Simulation summary

## Dy2O2(CN2) (space group P-3m1)
r²SCAN results
basal-plane hole effective mass: 2.8 m_e
hole effective mass along the c axis: 3.3 m_e

## LaFeRu (space group Imma)
r²SCAN results
Ru-site Vzz: -9.01 ×10²¹ V/m²
Ru quadrupolar asymmetry parameter ηQ: 0.55
absolute value of the nuclear quadrupole coupling constant of ruthenium: 100 MHz
highest ν_NQR(Ru): 28.6 MHz

## NaIn2VF6 (space group R-3m)
r²SCAN+U results
energy above the convex hull: 50 meV/atom
density ρ: 4.57 g cm⁻³

## Na2Li2PaS4 (space group C2/m)
r²SCAN results
conduction-band density-of-states effective mass: 9.0 m_e
effective density of states for electrons at room temperature: 6.7e+20 per cm³
E(next same-spin CB) − E(lowest CB): 0.18 eV
m*_DOS,h: 25 m_e
300 K effective density of valence-band states NV: 3.1e+21 per cm³
VB1–VB2 splitting in the spin channel of the VBM: 2.23 eV

## Na3UCl7 (space group P1)
r²SCAN+U shifted to the HSE06 gap results
n∞: 1.68
ε_inf: 2.84
refractive index at 589 nm: 1.71
long-wavelength birefringence: 0.017
Δn(589 nm): 0.022
Vd: 31

## CaRhIrAl2 (space group P4/nmm)
r²SCAN results
atomic volume: 18.0 Å³/atom

## Rh5Ir6Cu (space group Immm)
r²SCAN results
unscreened plasma energy of the conduction electrons: 4.67 eV
smallest principal value of unscreened ħω_p: 4.29 eV
Q_LSP (−ε′/ε″) at 633 nm: 0.90
solar absorptivity of the opaque material: 19 %
luminous transmittance T_lum for a 10 nm thin film: 9 %
bandwidth of hyperbolic dispersion: 0.00 eV

## PaSn4S7 (space group Cm)
r²SCAN+rVV10 results
S 3p PDOS per atom integrated over occupied states: 4.5
barycentre of the filled part of the S 3p band referenced to the Fermi energy: -3.48 eV

## CuNi3Pd2Te8 (space group R3m)
r²SCAN results
enthalpy of formation: -0.24 eV/atom

## MgPd5Zn6 (space group Immm)
r²SCAN results
Im ε_inter at ħω = 0.5 eV: 93
Im ε_inter at ħω = 0.75 eV: 40
Im ε_inter at ħω = 1 eV: 22
Im ε_inter at ħω = 1.25 eV: 19
Im ε_inter at ħω = 1.5 eV: 12
Im ε_inter at ħω = 2 eV: 6.7

## Hf2FeRu (space group P4/mmm)
r²SCAN results
ρ × λ (worst axis): 25.6 ×10⁻¹⁶ Ω m²

## Sr2MgIr3Ga4 (space group P-4m2)
r²SCAN results
plasma frequency ωp: 3.76 eV
√⟨v_F²⟩: 4.55 ×10⁵ m/s
ρλ: 16.4 ×10⁻¹⁶ Ω m²
smallest principal plasma frequency: 2.69 eV
Drude plasma energy (maximum over directions): 4.20 eV
product of resistivity and electron mean free path along the most favourable axis: 13.4 ×10⁻¹⁶ Ω m²

## C23H15NO (space group P-1)
HSE06 results
calculated direct gap Eg^dir: 2.03 eV
calculated fundamental gap including spin–orbit effects: 1.94 eV

## SrSn2Se4 (space group Cmcm)
r²SCAN+rVV10 results
enthalpy of formation: -0.96 eV/atom

## Rh8Ir (space group I4/mmm)
r²SCAN results
remark: metallic, and in good metals electrons carry most of the heat
B/G: 1.70
longitudinal sound velocity: 6.20 km/s
transverse wave speed cT: 3.56 km/s
Debye sound velocity vD: 3.96 km/s
Debye characteristic temperature: 491 K
minimum lattice thermal conductivity κ_min: 1.3 W m⁻¹ K⁻¹

## La3Au2Ga3 (space group Cmcm)
r²SCAN results
abs. cross section per particle volume (small sphere in water, 400–700 nm): 21 μm²/μm³
abs. cross section per particle volume (small sphere in water, 700–1350 nm): 6.0 μm²/μm³

## CaFe5O7 (space group P21/m)
r²SCAN+U shifted to the HSE06 gap results
refractive index at 589 nm for light polarized along c: 1.53
index of refraction for b-polarized light (589 nm): 2.32
refractive index at 589 nm normal to the bc plane: 2.41

## SrIn2SnCl6 (space group R3)
r²SCAN+rVV10 results
energy above the convex hull: 88 meV/atom
cohesive energy of the solid: 3.44 eV/atom
density ρ: 3.69 g cm⁻³
DFT+SOC formation energy: -1.575 eV/atom

## Cs3AlTe3 (space group P21/c)
r²SCAN+rVV10 shifted to the HSE06 gap results
E_onset (direct absorption, α = 1/μm): 3.36 eV
calculated onset–gap separation (E_onset − E_gap): 0.29 eV
E_onset (direct absorption, α = 10/μm): 3.68 eV
α at 589 nm (direct transitions only): 0.00 per μm
maximum theoretical PV efficiency for a 0.5-micrometer-thick absorber (direct absorption only): 2.0 %

## ZnNiMnF6 (space group P-31c)
r²SCAN+U results
magnetization: 0.33 T

## Li4IrO5 (space group P-1)
r²SCAN results
calculated energy band gap: 0.91 eV

## Tl5BiSe4 (space group C2/m)
r²SCAN+rVV10 shifted to the HSE06 gap results
calculated onset–gap separation (E_onset − E_gap): 0.44 eV
E_onset (direct absorption, α = 10/μm): 1.80 eV
α at 589 nm (direct transitions only): 25 per μm
maximum theoretical PV efficiency for a 0.5-micrometer-thick absorber (direct absorption only): 12.8 %

## Li2USnCl8 (space group P-1)
r²SCAN+U results
depth of the opposite-spin VBM below the overall VBM: 0.14 eV
energy of the other spin channel's band edge above the conduction band minimum: 1.01 eV

## CuGaAl (space group P42/mmc)
r²SCAN results
⟨ε2^inter⟩ (800–2500 nm): 18